Simulation summary

Co3W(PO4)6 [P1] by r2SCAN+U -> magnetisation 0.18 T, spin polarisation at Fermi level -100 %